Simulation summary

(110) 3C-gallium monophosphide surface, 9.6 Å film by PBE+D3(BJ) -> electron affinity 4.3 eV; vs lab value: electron affinity 3.45 eV (single crystal, (110) face, cleaved surface, approximate preliminary value, photoemission)
zirconium disulphide, sheet by LDA -> electron affinity 5.5 eV
(010) K4HfCS6 surface in No. 44, 11.3 Å film by LDA -> electron affinity 3.1 eV
In2Ga3As5 in C2, (100) surface, 13.8 Å film by PBE -> electron affinity 3.8 eV
boron nitride, sheet by HSE06 -> electron affinity 1.0 eV
Sc3In2N5 in C2/m, (110) surface, 9.1 Å film by PBE0+D3(BJ) -> electron affinity 2.6 eV
Ge2SSe in No. 11, sheet, 4 layers by LDA -> electron affinity 3.9 eV
(100) t-zirconium(IV) oxide surface, 7.2 Å film by BLYP -> electron affinity 2.3 eV; vs lab value: ZrO2 (phase not stated): electron affinity 2.4 eV
(11-20) Cd2Zn3S3Te2 surface in No. 160, 6.1 Å film by PBEsol -> electron affinity 3.8 eV
Bi3SbTe6, neutral Te vacancy (site 5 of 6) in a sheet, 20-atom cell by rSCAN (remark: doubtful) -> electron affinity 4.5 eV
(100) HfThSi2O8 surface in No. 119, 3.4 Å film by HSE06 -> electron affinity 2.8 eV
rock-salt SrS in Fm-3m, (110) surface, 12.7 Å film by r2SCAN -> electron affinity 1.7 eV
HfZrS4 in No. 11, sheet, 2 layers by PBE+D3(BJ) -> electron affinity 5.3 eV
cuprite (red copper oxide), (111) face, 4.9 Å film by PBEsol -> electron affinity 4.5 eV; vs lab value: Cu2O (cuprite, Pn-3m): electron affinity 3.3 eV (approximate)
(010) distrontium copper trioxide surface in No. 71, 7.8 Å film by PBE -> electron affinity 2.8 eV
(11-20) CsLuS2 surface in No. 194, 3.9 Å film by PBEsol -> electron affinity 2.2 eV
BePdF6 in R-3, (11-20) surface, 12.0 Å film by PBE -> electron affinity 9.1 eV
(11-20) layered hexagonal aluminium nitride surface in No. 194, 16.5 Å film by PBEsol -> electron affinity 2.5 eV; vs lab value: AlN (P63mc): electron affinity 1.9 eV
(110) CsCl-type caesium hydride surface, 21.8 Å film by PBEsol -> electron affinity 0.7 eV
(11-20) MgZnTe2 surface in No. 156, 6.7 Å film by r2SCAN+rVV10 -> electron affinity 3.2 eV
In2GaSe3, sheet by PBE+D3 -> electron affinity 3.9 eV
(010) lanthanum orthotantalate surface in No. 13, 17.0 Å film by PBE0@PBE -> electron affinity 1.6 eV
(11-20) aluminium monoxycarbide surface in No. 187, 5.2 Å film by HSE06@PBE -> electron affinity 2.7 eV
(010) Ba3P4 surface in No. 43, 9.2 Å film by r2SCAN -> electron affinity 2.0 eV
(0001) corundum-type diindium trisulfide surface, 5.9 Å film by PBEsol -> electron affinity 4.6 eV
HfZrO4 in Pmmn, (010) surface, 7.2 Å film by HSE06@PBE -> electron affinity 1.7 eV
(001) rock-salt silver monochloride surface in No. 225, 21.8 Å film by PBE0@PBE -> electron affinity 3.7 eV; vs lab value: AgCl (Fm-3m): electron affinity 3 eV
(100) Ga3Al2P2As3 surface in No. 44, 4.0 Å film by HSE06@PBE -> electron affinity 3.4 eV
TaPO5, (100) film, about 10 Å thick (on the ordered crystal's own axes), with S for the outermost O by PBEsol -> electron affinity 4.8 eV
WMoS4 in No. 51, sheet, 1 layer by LDA -> electron affinity 4.0 eV
(010) stannous sulfide surface in No. 62, 6.0 Å film by rVV10 -> electron affinity 4.3 eV; vs lab value: SnS (Pnma): electron affinity 3.65 eV (single crystal, 300 K, XPS and IPES)
HfPt2S6 in No. 162, sheet, 1 layer by rVV10 -> electron affinity 4.7 eV